Simulation summary

With HISS, we obtain for the (110) facet of KVCl6 [F-43m] (6.8 Å thick) a calculated electronic band gap of 2.6 eV.